Simulation summary

HSE06 on r²SCAN geometries gives a Zn atom (neighbours O at 1.89, 1.96 and 2.11 Å; H at 1.59 Å; nearest metal Ga at 2.92 Å; 1.59 Å from the defect) at interstitial H (charge -1; as H on metal; nearest metals Zn at 1.6 Å, In at 1.9 Å, Zn at 2.6 Å, Ga at 3.0 Å and In at 3.3 Å) in amorphous-phase InGaZnO4 (remark: such values missed their lab check; a learned potential made the glass; usually not the lowest form at this charge) a ⁶⁷Zn NMR quadrupolar coupling parameter C_Q of 26.6 MHz and an asymmetry parameter of the nuclear quadrupole interaction of 0.89. r²SCAN gives a Zn atom (bonded to 4 O; 3.57 Å from the defect) at interstitial H (charge -1; as H on metal; nearest metals Zn at 1.7 Å, Zn at 1.8 Å, In at 2.7 Å, Zn at 2.7 Å and Zn at 2.9 Å) in amorphous In-Zn oxide (In:Zn = 1:3) (remark: such values missed their lab check; a learned potential made the glass; usually not the lowest form at this charge) a ⁶⁷Zn NMR quadrupolar coupling parameter C_Q of -25.1 MHz and an asymmetry parameter of the nuclear quadrupole interaction of 0.89. r²SCAN gives a Zn atom (bonded to 4 O; 3.80 Å from the defect) at an O vacancy holding one H (charge -1; as H on metal; the missing O was bonded to 1 Ga and 3 Zn; nearest metals Ga at 1.7 Å, Zn at 2.0 Å, Zn at 2.5 Å, Zn at 2.6 Å and Zn at 3.3 Å) in amorphous In-Ga-Zn oxide (In:Ga:Zn = 1:1:4) (remark: such values missed their lab check; a learned potential made the glass; it may ionize in a larger cell; metals trap two of the electrons, and in HSE06 such forms are almost never as stable as charge +1; includes a lasting rearrangement of the glass) a ⁶⁷Zn NMR quadrupolar coupling parameter C_Q of 18.2 MHz and an asymmetry parameter of the nuclear quadrupole interaction of 0.64. LAK on r²SCAN geometries predicts that a Zn atom (bonded to 5 O; 3.71 Å from the defect) at an O vacancy holding two H (charge +2; as one H on metal and a hydroxyl; the missing O was bonded to 2 In, 1 Ga and 1 Zn; nearest metals In at 2.0 Å, In at 2.2 Å, Ga at 2.2 Å, Zn at 2.9 Å and Ga at 3.4 Å) in amorphous In-Ga-Zn oxide (In:Ga:Zn = 3:1:2) (remark: such values missed their lab check; a learned potential made the glass) has a ⁶⁷Zn NMR quadrupolar coupling parameter C_Q of 15.4 MHz.